formula & system & method & remark & electron barrier (interface that the polarization points away from) [eV] & electron barrier (interface that the polarization points toward) [eV] & hole barrier (interface that the polarization points away from) [eV] & hole barrier (interface that the polarization points toward) [eV] \\
\hline
MFM capacitor at 0 V (ferroelectric: Pca21 HfO₂ (111), both electrodes: Cu (111)) & 6 cation planes thick, fcc Cu strained to fit the film, abrupt single-domain model, polarization counted from cubic fluorite & PBEsol with a finer k-mesh on r²SCAN+rVV10 geometries & the same calculation in HSE06 missed its lab check; the electrode is strained by up to 6.2%; an electrode reconstructed & 1.65 & 1.48 & 2.71 & 2.88 \\